First-principles data

| compound | space group | functional | remark | mixing energy relative to Po and Se in the Pm-3m structure [meV atom⁻¹] |
|---|---|---|---|---|
| cubic PoSe3 | Im-3m | hybrid DFT (HSE06) | doubtful | 13.99 |